Task: estimate the TASK on r2SCAN geometries result for cadmium-doped P6₃mc GaN with 2.08% substitution on the gallium sublattice (9.2×10²⁰ dopant atoms/cm³) (periodic array of neutral dopants, at the undoped r2SCAN lattice, no spin-orbit coupling) (remark: the same calculation in HSE06 missed its lab check).
Answer: calculated host band gap change from the same number of free holes alone (jellium countercharge, no dopant atoms) 0.028 eV, shift of the absorption edge to higher energy in the dopant-free host with the same number of holes in jellium 0.263 eV, optical mass of the pristine host at the same hole density with compensating jellium 1.41 m₀ and unscreened plasma energy of the pristine host with as many holes and a uniform compensating background charge 0.945 eV

Q: What does TASK on r2SCAN geometries give for magnesium-doped P6₃mc GaN with 1.39% substitution on the gallium sublattice (6.1×10²⁰ dopant atoms/cm³) (periodic array of neutral dopants, at the undoped r2SCAN lattice, no spin-orbit coupling) (remark: the same calculation in HSE06 missed its lab check)?
A: The calculated host band gap change from the same number of free holes alone (jellium countercharge, no dopant atoms) is 0.018 eV, the shift of the absorption edge to higher energy in the dopant-free host with the same number of holes in jellium is 0.193 eV, the optical mass of the pristine host at the same hole density with compensating jellium is 1.43 m₀ and the unscreened plasma energy of the pristine host with as many holes and a uniform compensating background charge is 0.767 eV.

Task: estimate the TASK on r2SCAN geometries result for tin-doped P6₃mc GaN with 2.08% substitution on the gallium sublattice (9.2×10²⁰ dopant atoms/cm³) (periodic array of neutral dopants, at the undoped r2SCAN lattice, no spin-orbit coupling) (remark: the same calculation in HSE06 missed its lab check).
Answer: calculated E_g(charged) − E_g(neutral) for the undoped host with as many extra electrons in jellium -0.034 eV, optical band gap widening (undoped host, same electron concentration, jellium background) 1.285 eV, m*_opt (undoped host + jellium, same electron concentration) 0.405 m₀ and bare plasma energy of the jellium-doped host at the same electron density 1.76 eV

Task: estimate the LAK on r2SCAN geometries result for F-43m InP with [Cd_In] = 1.2×10²¹ cm⁻³ (6.25% of In sites) (periodic array of neutral dopants, at the undoped r2SCAN+rVV10 lattice, no spin-orbit coupling) (remark: the same calculation in HSE06 missed its lab check).
Answer: calculated host band gap change from the same number of free holes alone (jellium countercharge, no dopant atoms) 0.018 eV, shift of the absorption edge to higher energy in the dopant-free host with the same number of holes in jellium 0.477 eV, optical mass of the pristine host at the same hole density with compensating jellium 0.581 m₀ and unscreened plasma energy of the pristine host with as many holes and a uniform compensating background charge 1.71 eV